First-principles data

Within HSE06, La4 N1 Sb1 Se2 (space group Cmcm, orthorhombic) is found to have a theoretical Eg of 0.00 eV. Within HSE06, KAg2AlF6 (space group R-3) is found to have a theoretical Eg of 4.57 eV. C5H6ClN3O2 (space group P-1, triclinic) was studied in r²SCAN+rVV10, where its theoretical Eg equals 2.39 eV. Within r2SCAN, Sc3As2 (space group P4/m) is found to have a theoretical Eg of 0.00 eV. F3 Nb2 O2 (space group C2/c, monoclinic) was studied in HSE06, where its theoretical Eg equals 1.02 eV. Within GW (G0W0 from HSE06), AgHg2GaTe4 (space group I-42m) is found to have a theoretical Eg of 0.76 eV. Within HSE06, CdGaSbTe (space group R3m) is found to have a theoretical Eg of 0.69 eV. SrPb2CdCl8 (space group P2/m) was studied in r²SCAN+rVV10, where its theoretical Eg equals 3.63 eV. ordered MgTe0.5Se0.5 (space group R3m, rhombohedral) was studied in HSE06, where its theoretical Eg equals 2.63 eV. Within r2SCAN, B2 Er1 Os1 (space group Pnma, orthorhombic) (remark: 4f levels left out) is found to have a theoretical Eg of 0.00 eV. Within HSE06, Ag1 Cu1 O4 Pd1 (space group Imma, orthorhombic) is found to have a theoretical Eg of 0.00 eV. Within HSE06, Ag5Cr2F12 (space group C2/m) is found to have a theoretical Eg of 1.93 eV. Cs3HSe2O8 (space group C2/m) was studied in HSE06, where its theoretical Eg equals 6.07 eV. GdHoH2I4 (space group P-6m2) was studied in HSE06 (remark: 4f levels left out), where its theoretical Eg equals 3.66 eV. Within HSE06, Bi1 O1 Sb1 Sr4 (space group I4mm, tetragonal) is found to have a theoretical Eg of 1.52 eV. Within HSE06, Ba1 Fe4 O8 Sr1 (space group Imm2, orthorhombic) is found to have a theoretical Eg of 4.54 eV. Within HSE06, C10H9Cl4N3Pt (space group P21/m, monoclinic) is found to have a theoretical Eg of 2.18 eV. Within HSE06, S2 Se3 Sn6 Te1 (space group C2/m, monoclinic) is found to have a theoretical Eg of 0.00 eV. Al1 Au2 Cu1 Te4 (space group I-42m, tetragonal) was studied in HSE06, where its theoretical Eg equals 0.00 eV. BaZnF4 (space group Cmc21) was studied in GW (G0W0 from r²SCAN), where its theoretical Eg equals 8.95 eV. Within HSE06, Al1 Br7 Se1 (space group Pc, monoclinic) is found to have a theoretical Eg of 3.14 eV. Within r²SCAN+rVV10, Ba2 Na1 Te4 Y1 (space group P2/m, monoclinic) is found to have a theoretical Eg of 1.14 eV. Within HSE06, Cu3 In3 O8 (space group P21/c, monoclinic) is found to have a theoretical Eg of 2.04 eV. Within HSE06, Na4MnSc3Te8 (space group R-3m) is found to have a theoretical Eg of 0.00 eV.